Calculated properties

| compound | symmetry | method | formation energy per F atom by the RPA [eV] |
|---|---|---|---|
| CuNiF8 | Imm2, #44 | derived from the RPA on formation and cohesion (on r²SCAN's orbitals) | -1.34 |
| CuTaF6 | I4/m, #87 | derived from the RPA on formation and cohesion (on r²SCAN's orbitals) | -3.66 |